First-principles data

Q: What does TASK give for Mg<sub>2</sub>Cd<sub>2</sub>HgSeTe<sub>4</sub> (C2, monoclinic)?
A: The electron effective mass is 0.22 m₀.

Q: What does HISS give for Ga<sub>2</sub>SeS (P2/m, monoclinic) (remark: doubtful)?
A: The electron effective mass is 0.24 m₀.

Task: estimate the DFT (r2SCAN) result for Al7BSb8 (Imm2).
Answer: electron effective mass 0.18 m₀

Q: What does PBEsol+D3 give for Na<sub>2</sub>InGaS<sub>4</sub> (I-4, tetragonal)?
A: The electron effective mass is 0.32 m₀.